DFT results

Within r²SCAN, triclinic NaGd(SeO4)2 (P-1, triclinic) is found to have an electron mass (at 18° from [110]) of 4.6 m_e, an electron mass (at 4° from c) of 5.2 m_e and an electron mass (at 13° from [1−10]) of 5.9 m_e.
PtSiP (Pbca) was studied in r²SCAN, where its nearest neighbours (Si–P) equals 2.27 Å and its nearest neighbours (Pt–Si) equals 2.38 Å.
YbPuO4 (R-3m) was studied in r2SCAN+U, where its magnetisation equals 0.31 T.
Within r²SCAN, tetragonal Ba8Bi4O17 (I4mm, tetragonal) is found to have a density of 6.82 g/cm³.
Nb2IrGa3 (P63/mmc) was studied in r²SCAN, where its bulk modulus equals 194 GPa.
monoclinic TiMo2C2 (C2/c, monoclinic) was studied in r²SCAN, where its nearest neighbours (Mo–C) equals 2.07 Å and its nearest neighbours (Ti–C) equals 2.07 Å.
Within r2SCAN+rVV10, AgAlCl5 (C2/c) is found to have a mean electron effective mass of 2.50 electron masses.
Ca2Bi10O17 (P1) was studied in HSE06, where its calculated least direct gap equals 3.51 eV, its calculated band gap with spin-orbit coupling equals 3.26 eV and its calculated least direct gap with spin-orbit coupling equals 3.29 eV.
trigonal Rb2LaGdO4 (P-3m1, trigonal) was studied in r²SCAN, where its mean electron effective mass equals 0.81 electron masses.
hexagonal GdBr2F (P63/mmc, hexagonal) was studied in r2SCAN+rVV10, where its distance to the next conduction band of its spin equals 0.00 eV, its distance to the conduction bottom of the other spin equals 0.68 eV, its hole mass equals 1.1 m_e, its hole density of states mass equals 1.2 m_e, its effective density of valence states at 300 K equals 3.5e+19 per cm³ and its distance to the next valence band of its spin equals 0.12 eV.
Within r²SCAN, rhombohedral ordered YSe0.5S0.5 (R3m, rhombohedral) is found to have a shear modulus of 54.0 GPa, a Young's modulus of 135 GPa, a Poisson ratio of 0.25, a density of 5.28 g/cm³, a hydrostatic bulk modulus of 88.2 GPa and a universal anisotropy index of 0.30.
olivine-type NaYGeO4 was studied in r²SCAN, where its mean Bader charge (Na) equals 0.88 e, its mean Bader charge (Y) equals 2.29 e, its mean Bader charge (Ge) equals 2.41 e and its mean Bader charge (O) equals -1.39 e.
triclinic Be2(BO3)(OH)·H2O (P1, triclinic) was studied in r2SCAN+rVV10, where its mean electron effective mass equals 0.55 electron masses.
Within r2SCAN+U, trigonal ZnNiCoF6 (P-31c, trigonal) is found to have a bulk modulus of 114 GPa.
CaLu2O4 (Fd-3m) was studied in r²SCAN, where its bulk modulus equals 130 GPa.
Within r2SCAN+rVV10, trigonal Ba2SrBi2 (P-3m1, trigonal) is found to have an elastic constant (C11) of 44.3 GPa, an elastic constant (C12) of 24.7 GPa, an elastic constant (C13) of 17.1 GPa, an elastic constant (C33) of 41.2 GPa, an elastic constant (C44) of 14.8 GPa and an elastic constant (C14) of -4.7 GPa.
Within r2SCAN+rVV10, MnAs2S4 (C2/m) is found to have an energy above hull of 30 meV/atom, a cohesive energy of 3.54 eV/atom and a density of 3.72 g/cm³.
Nd3Tl (Pm-3m) was studied in r²SCAN, where its interband ε2 (3 eV) equals 8.8 and its interband ε2 (5 eV) equals 8.9.
monoclinic Li3CuZr2S6 (C2/m, monoclinic) was studied in HSE06, where its calculated band gap equals 1.39 eV.
Within r²SCAN, tetragonal SrScIn2 (P4/mmm, tetragonal) is found to have an absorption of a small sphere in water (400 to 700 nm) of 19 μm²/μm³ and an absorption of a small sphere in water (700 to 1350 nm) of 5.6 μm²/μm³.
Within r²SCAN, rhombohedral Zr2PtZn16 (R3m, rhombohedral) is found to have a mean Bader charge (Zr) of 1.49 e, a mean Bader charge (Pt) of -1.22 e and a mean Bader charge (Zn) of -0.11 e.
orthorhombic Fe2Ni (Cmcm, orthorhombic) was studied in r²SCAN, where its magnetisation equals 2.20 T and its spin polarisation at Fermi level equals -34 %.
Within r²SCAN, monoclinic Cu3In2GaSe6 (C2, monoclinic) is found to have a bulk over shear modulus of 2.47, a longitudinal sound speed of 4.17 km/s, a transverse sound speed of 2.14 km/s, a mean sound speed of 2.40 km/s, a Debye temperature of 249 K and a minimum lattice thermal conductivity of 0.57 W/(m K).
monoclinic FrNaFe2Cl8 (C2/m, monoclinic) was studied in r2SCAN+U+rVV10, where its mean Bader charge (Fr) equals 0.91 e, its mean Bader charge (Na) equals 0.89 e, its mean Bader charge (Fe) equals 1.62 e and its mean Bader charge (Cl) equals -0.63 e.